At the r2SCAN level, LiTlSSe in I2₁2₁2₁ shows a direction-averaged hole mass mh (harmonic mean) of 0.490 mₑ.